Calculated properties

## alpha-quartz silicon(IV) oxide, zirconium–sodium defect pair (Zr_{Si}–Na_{i}), charge 0, spin 1/2, about C1 symmetry, nucleus: O with 1 Si at 1.59 Å, 1 Zr at 2.06 Å and 1 Na at 2.25 Å, 2.06 Å from the atom with the most spin
PBEsol on HSE06 geometries results
remark: this charge is never the stable one
isotropic ¹⁷O hyperfine constant A_iso: -8.43 MHz
anisotropic ¹⁷O hyperfine coupling constant b (A∥ = a + 2b): -3.07 MHz
¹⁷O C_Q: -2.65 MHz
site spin magnetisation (Voronoi-cell integration): 0.052 electrons

## clean NiSi(010) surface (indexed in Pnma with b as the shortest axis), C atom (in C4H9S; bonded to 2 H and 2 C; one of 2 alike) of reacted BuSH (split into C4H9S (on Si) and H (on Si)), coverage 0.89 × 10¹⁴ cm⁻²
r2SCAN+rVV10 results
remark: the thin slab distorts; the surface is metastable, as it has a lower form; other products may be lower
r(C-H): 1.10 Å
min. C-C bond distance: 1.52 Å
d_max(C–C): 1.53 Å
Δz above the uppermost heavy atom of the adsorbate-free surface: 4.0 Å

## splitting of the Hf–N bond of Hf(OH)3-NH2 (a molecular model of the oxidised surface of hafnium nitride) on reaction with HF in water, 3 extra explicit H2O, [etchant] = 1 M, incoming ligand coordinates to the metal first
r2SCAN-D4/SMD//B3LYP-D4 results
remark: this method missed its lab check; the metal has fewer neighbors than in many solids, so may react far more easily than its film; the metal may hold too few waters; ωB97M-V's barriers on metals are below measured ones
Δ‡G at 25 °C (greatest increase from the reactants or any preceding local minimum): 50.8 kJ/mol
log10 k (Eyring, per bond, k in s⁻¹, 25 °C, 1 M etchant): 3.9

## otherwise adsorbate-free InN(10-10) surface, reaction Ga(C2H5)3(g) + NH2* → NH(Ga(C2H5)2)* + C2H6(g) (exchange with a surface group; the two bonds swap partners) at a surface In atom, H bonded to a neighbouring N, A = 1.61 nm² per cell
RPBE//r2SCAN+rVV10 results
remark: not checked against measurements; other bonds change too; the surface rearranged as it relaxed
reaction energy from separated reactants to separated products: 0.61 eV
reaction energy excluding product desorption (separated reactants to adsorbed products): 0.78 eV
product desorption energy: -0.17 eV

## bare monoclinic HfO2(001), O atom (bonded to Ru) of intact adsorbed RuO4, coverage 0.95 per nm²
r2SCAN ΔSCF on r2SCAN+rVV10 geometries results
remark: its lab check passed, but had no case like this; the surface is metastable, as it has a lower form; a bond of the surface opens; less sure, as electrons probably drifted into a level that the hole pulls down
binding energy E_b of the oxygen 1s level with respect to the vacuum level of the surface without adsorbates (calibrated to one measured line): 537.80 eV
ΔE_B(O 1s) relative to the substrate line: 1.75 eV
screening component of the substrate-referenced oxygen 1s binding-energy shift: -0.95 eV

## In-Zn-O in the amorphous phase (In:Zn at. ratio 1:5), O atom (neighbours Zn at 1.87 Å (which has 5 O), Zn at 1.94 Å (4 O), In at 2.19 Å (5 O), In at 2.32 Å (4 O); 4.29 Å from the defect) at an O vacancy holding one H (charge 0; as H on metal; the missing O was bonded to 2 In and 1 Zn; nearest metals Zn at 2.0 Å, In at 2.1 Å, In at 2.6 Å, Zn at 2.8 Å and Zn at 3.0 Å)
HSE06 on r2SCAN geometries results
remark: not checked against measurements; a learned potential made the glass; it may ionize in a larger cell; this form is never the stable one in HSE06
oxygen-17 isotropic hyperfine coupling (HFC): -47.2 MHz
¹⁷O HFC tensor principal value of least magnitude: -37.9 MHz
intermediate-magnitude ¹⁷O A-tensor principal component: -38.0 MHz
¹⁷O hyperfine principal value (largest in magnitude): -65.6 MHz

## SiH2CH3 adsorbed on Si-terminated IrSi(011) (axes b < a < c) precovered with 2.5 CH2CHCH2 per nm², 1.57 nm² cell
rev-vdW-DF2 results
adsorbate net charge from Bader charge analysis: 0.54 e
adsorption-induced work function change: -0.07 eV
highest harmonic vibrational frequency of the adsorbate: 3011 cm⁻¹

## rutile tin(IV) oxide, magnesium-for-tin substitution (MgSn), defect charge -1, spin moment 1 μ_B, 1×10²⁰ defects per cm³, phonon-electron scattering not included
PBEsol (partly with r2SCAN force constants) + T-matrix and Boltzmann transport results
remark: the same calculation in r2SCAN missed its lab check on dopants that give free carriers; leaves out scattering by the defect's spin or reorientation; the change in the bonds probably reaches beyond the atoms calculated; sensitive to a small gap between the defect's levels
mean rate of pure mass-difference scattering of phonons by defects at 1.5 THz: 0.53 ns⁻¹
mean rate of pure mass-difference scattering of phonons by defects at 2 THz: 1.7 ns⁻¹
mean rate of pure mass-difference scattering of phonons by defects at 3 THz: 11 ns⁻¹
mean rate of pure mass-difference scattering of phonons by defects at 4 THz: 36 ns⁻¹
mean rate of pure mass-difference scattering of phonons by defects at 6 THz: 49 ns⁻¹
mean rate of pure mass-difference scattering of phonons by defects at 8 THz: 63 ns⁻¹

## reaction Ru(chd)(CO)3(g) + O3(g) → Ru(s) + C6H6(g) + 3 CO2(g) + H2(g), chd: 1,3-cyclohexadiene
rev-vdW-DF2 results
remark: this method missed its lab check, putting depositions too far uphill
reaction energy (electronic): -8.29 eV
reaction free energy at 200 °C with each gas at 1 bar: -10.14 eV
reaction free energy at 300 °C with each gas at 1 bar: -10.50 eV
reaction free energy at 400 °C with each gas at 1 bar: -10.84 eV

## beta-trisilicon tetranitride, mercury-for-silicon substitution (HgSi), charge -3, spin 1/2, about Cs symmetry, nucleus: Si with 4 N at 1.65 to 1.77 Å, 2.9 Å from the atom with the most spin, mean of 2 alike
r2SCAN on HSE06 geometries results
remark: this charge is never the stable one; the isotropic part lacks core polarization
²⁹Si isotropic hyperfine coupling constant: 5.54 MHz
²⁹Si anisotropic hyperfine parameter b (with A∥ = a + 2b): -0.55 MHz

## bilayer of a-HfO2 on top of a-Al2O3, O atom (bonded to 4 Hf at 2.05 to 2.37 Å; 2.3 Å from the defect's centre; 2.4 Å into the amorphous HfO2 from the interface) at interstitial H (charge -1; 3.5 Å into the amorphous HfO2 from the interface) in a stack
r2SCAN ΔSCF on HSE06 geometries results
remark: atoms' shifts narrowly missed their lab check; one small model of the interface; includes a wider rearrangement of the stack
O 1s XPS peak shift toward higher binding energy from the average position inside the amorphous HfO2 before the defect is introduced: 0.15 eV

## reaction Ni(Me-amd)2* → Ni(CH3NC(CH3)NCH2)(Me-amd)* + H* on Al-terminated Ni2Al3(10-11), Me-amd: N,N'-dimethylacetamidinate
RPBE//rev-vdW-DF2 results
remark: this method puts whole depositions too far uphill
Δ_rE for separately adsorbed species: -0.49 eV

## galena (PbS) (space group Fm-3m), Cl on S's site
r2SCAN+rVV10 with HSE06 band edges results
remark: a further charge may be stable; this method missed its lab check
maximum stable charge state: 1 e
minimum stable charge q_min: 0.00 e

## Al (space group Fm-3m), Mn-Ti pair (Mn on Al's site and Ti on Al's site), 108-site supercell, 3.92 Å apart, on lattice sites 3.99 Å apart, sharing 4 host neighbours
DFT-r2SCAN results
nearest Ti–Al separation: 2.80 Å
offset Δr(Ti) from the lattice site: 0.03 Å

## saddle-point configuration for an inward C hop at the Al-terminated Al3Ta(110) surface, 1.4 carbon atoms nm⁻², on the path linking the energetically preferred shallow (≤ 2.15 Å) and deeper (2.15–5 Å) subsurface positions
rev-vdW-DF2 results
remark: a whole plane shifted sideways, so it may depend on the slab's size
signed vertical distance of C above the clean slab's top atoms: -4.56 Å
shortest C–Al distance: 1.85 Å
shortest C–Ta distance: 2.32 Å
Bader charge on C: -2.65 e

## amorphous In-Zn oxide (In:Zn = 1:1), O atom (bonded to 2 In and 2 Zn; 2.97 Å from the defect) at interstitial H (charge -1; as H on metal; nearest metals Zn at 1.6 Å, Zn at 1.6 Å, In at 2.9 Å, In at 2.9 Å and In at 3.2 Å)
LAK on r2SCAN geometries results
remark: such values missed their lab check; a learned potential made the glass; usually not the lowest form at this charge; includes a lasting rearrangement of the glass
electric quadrupole coupling constant C_Q of the O-17 nucleus: -3.75 MHz

## Ta (elemental tantalum) (space group P42/mnm, tetragonal), Mn_{i} diffusion
DFT-r2SCAN results
remark: not checked against measurements; activation energies built on it missed their lab check
migration energy along [001]: 1.40 eV
E_m (3D): 1.46 eV

## bond-breaking step IrCl(CO)3* → Ir(CO)3* + Cl* on zinc-precovered iridium (111), 15.5 Zn nm⁻², lateral cell area: 1.03 nm²
RPBE//rev-vdW-DF2 results
remark: it may split as it lands; DFT didn't follow the whole path
activation barrier relative to the adsorbed reactant: 0.15 eV

## reaction Ni(CH2CHCH2)(Cp)* → Ni(Cp)* + CH2CHCH2* on Si-terminated NiSi2(111) precovered with 15.6 Ni per nm², lateral cell area: 1.15 nm²
harmonic transition-state theory on optB88-vdW//rev-vdW-DF2 results
remark: the same calculation in rev-vdW-DF2 missed its lab check on clean surfaces' barriers; DFT didn't follow the whole path
log10 of the rate constant of the forward reaction in s⁻¹ at 200 °C: 6.6
log10 of the rate constant of the forward reaction in s⁻¹ at 300 °C: 7.8
log10 of the rate constant of the forward reaction in s⁻¹ at 400 °C: 8.6
log10 of the reverse rate constant in s⁻¹ at 300 °C, per site at unit coverages: 3.8
log10 of the probability of reaction per surface impingement from the gas at 300 °C: 0.0

## TaH3Cp2 adsorbed on N-terminated ε-TaN(10-11)
detailed balance with unit sticking on optB88-vdW//rev-vdW-DF2 results
remark: the same calculation in rev-vdW-DF2 missed its lab check on binding energies; an adsorbate's ring lies on the surface, and has nearly left its metal
log10 of the desorption rate constant in s⁻¹ at 200 °C: -20.0
log10 of the desorption rate constant in s⁻¹ at 300 °C: -13.3
log10 of the desorption rate constant in s⁻¹ at 400 °C: -8.7

## SiO2 on strained Si0.5Ge0.5(001) lattice-matched in plane to Si, Ge atom (bonded to 2 Si at 2.41 to 2.58 Å and 2 Ge at 2.45 to 2.46 Å; 4.2 Å from the defect's centre; 7.7 Å into the Si0.5Ge0.5 from the other interface) at interstitial H (charge -1; 7.9 Å into the Si0.5Ge0.5 from the interface) in a stack
DFT-HSE06 results
remark: one small model of the interface; the alloy is an ordered stand-in
q_IAO(Ge) in the ground state: -0.15 e

## In-Ga-O in the amorphous phase (In:Ga at. ratio 2:1), O atom (neighbours Ga at 1.93 Å (which has 5 O), In at 2.13 Å (5 O), In at 2.14 Å (5 O); 2.8 Å from the defect) at an O vacancy (charge 0; the missing O was bonded to 2 In and 1 Ga; nearest metals Ga at 1.7 Å, In at 1.9 Å, In at 2.4 Å, In at 3.0 Å and Ga at 3.1 Å), 1 eV broadening, energies calibrated against the measured ZnO peak
r2SCAN with a full core hole results
remark: not checked against measurements; a learned potential made the glass
O K-edge absorption intensity at the top of peak 1 of 4 (as a cross section): 0.85 Mb
absolute height of the 2nd of 4 peaks in the oxygen K-edge absorption spectrum: 0.66 Mb
maximum cross-section of the 3rd of 4 peaks in the O K-edge absorption spectrum: 0.75 Mb
oxygen K-edge X-ray absorption cross section at peak 4 of 4: 0.45 Mb

## zinc-blende indium monophosphide, sodium-for-indium substitution (NaIn), charge -1, spin 1/2, about C3v symmetry, nucleus: Na with 4 P at 2.66 to 2.79 Å, part of the defect, 2.79 Å from the atom with the most spin
DD-PBE0 on HSE06 geometries results
²³Na nuclear quadrupole coupling constant: 2.34 MHz
site spin magnetisation (Voronoi-cell integration): 0.049 electrons

## bond cleavage in AlI3* yielding AlI2* and I* on the Al/Ni-terminated (110) facet of NiAl decorated with Ni adatoms at 22.4 nm⁻², lateral cell area: 0.94 nm²
r2SCAN+rVV10//rev-vdW-DF2 results
remark: the same calculation in rev-vdW-DF2 missed its lab check on clean surfaces' barriers; may include the slab's own magnetism; no saddle was found on the path; a reactant or product has no intact minimum
maximum energy along the proposed reaction path, relative to the gas-phase reactant: -3.94 eV

## the gas-phase protolysis Al(OH)Cl2 + H2O → Al(OH)2Cl + HCl
collision-limit rate theory on ωB97M-V//ωB97X-D3(BJ) results
remark: this method missed its lab check on rates; no saddle was found, and the real rate may be far lower
log₁₀ of the upper-bound fraction of reactive collisions at 100 °C (infinite-pressure limit): -2.8
log₁₀ of the upper-bound fraction of reactive collisions at 200 °C (infinite-pressure limit): -2.3
log₁₀ of the upper-bound fraction of reactive collisions at 300 °C (infinite-pressure limit): -2.0
log₁₀ of the upper-bound fraction of reactive collisions at 400 °C (infinite-pressure limit): -1.7

## reaction Zr(CH3)(Cp)* → Zr(Cp)* + CH3* on Al-terminated D023-ZrAl3(110)
rev-vdW-DF2 results
remark: this method missed its lab check
activation barrier relative to the adsorbed reactant: 0.49 eV

## wurtzite gallium mononitride, molybdenum in an interstitial position (Mo_{i}), charge +3, spin 3/2, about Cs symmetry, nucleus: Ga with 4 N at 1.82 to 2.21 Å, 1 Mo at 2.48 Å and 1 Ga at 2.62 Å, 2.48 Å from the atom with the most spin
r2SCAN on HSE06 geometries results
remark: the isotropic part lacks core polarization; in a test radical the isotropic part was over 25% off the all-electron value
⁶⁹Ga isotropic hyperfine coupling: -18.1 MHz
⁶⁹Ga anisotropic hyperfine parameter b (A∥ = a + 2b): 4.83 MHz

## F on O's site in amorphous Ga-Zn oxide (Ga:Zn = 5:1), at an O site originally bonded to Ga at 1.85 Å, Ga at 1.85 Å, Ga at 1.89 Å
DFT-r2SCAN results
remark: a learned potential made the glass; not checked against measurements; one site in one model; one of its charges may have a lower form; the ion has left its site, so it's more like an interstitial near a neutral vacancy; it settled at another place or with other bonds
trap depth E_c − E_t (-1/+1): -0.13 eV

## OH⁻ attack on a SiF3-OSi(OH)3 cluster representing SiO2 with Si–O bond rupture in aqueous medium, 2 additional explicit H₂O, etchant at 1 mol L⁻¹, associative reaction path
LC-ωPBE-D3(BJ)/SMD//B3LYP-D4 results
remark: this method missed its lab check; the change with temperature is unreliable
log10 k (Eyring, per bond, k in s⁻¹, 80 °C, 1 M etchant): 2.2

## GaP (gallium monophosphide) (space group F-43m, cubic), As on Ga's site at the Ga core of the Lomer edge dislocation, Burgers vector 1/2⟨110⟩, line along ⟨110⟩, glide plane (001), core structure: 5/7 ring, one defect per 15.4 Å of line
DFT-r2SCAN results
remark: this method missed its lab check in Si; includes the potential of a charged line, which depends on the cell; the crystal between the cell's cores is strongly sheared
binding energy to the dislocation (positive = attractive) at a Fermi level 0.34 eV above the VBM: 2.45 eV
binding energy to the dislocation (positive = attractive) at a Fermi level 1.14 eV above the VBM: 1.66 eV

## TiSi (space group Pnma), S trapped at a vacancy of Ti, S next to 1 Si and 4 Ti, host Si displaced off the lattice sites, including the vacancy's formation, S taken from H2S with release of H2, removed Ti referred to the pure element
DFT-r2SCAN results
remark: not checked against measurements
solution energy E_sol excluding zero-point energy: 3.62 eV
zero-point-corrected energy of solution ΔE_sol: 3.54 eV

## wurtzite ZnO (space group P63mc), Ag on Zn's site next to Si on Zn's site, charge +1, atom: Ag with 4 O at 2.21 to 2.44 Å, part of the defect
r2SCAN ΔSCF results
remark: such values missed their lab check, which had only other elements
Ag 3d binding energy minus that of silver substituting for zinc in charge state -1: 1.00 eV
initial-state term of ΔE_B(Ag 3d) (reference: Ag on the Zn site, defect charge -1): 1.01 eV
core-hole screening contribution to the Ag 3d binding-energy shift with respect to substitutional Ag_Zn with charge -1: -0.01 eV